When ordered HgSe0.8Te0.2 (I-4m2) (+2% axial strain along [001] at fixed cross-section) is calculated with DFT (LDA), the energy relative to the unstrained structure is 2.242 meV/atom and the σ (uniaxial, tension positive) is 1.218 GPa.